Calculations on a C atom (bonded to 3 H and Hf, and to 3 Ru of the surface) of intact adsorbed HfCp2Me2 on clean Ru(0001) (coverage 0.99 per nm²) with r2SCAN+rVV10 (remark: partly dissociated, with a bond stretched by over 18%) yield a min. C-H bond distance of 1.11 Å, a longest C–H bond of 1.16 Å, a d(C–Hf) of 2.76 Å, a min. C-Ru bond length (to surface) of 2.16 Å, a length of the longest bond from carbon to surface ruthenium of 2.34 Å and a height h above the top non-H atom of the adsorbate-free slab of 1.7 Å.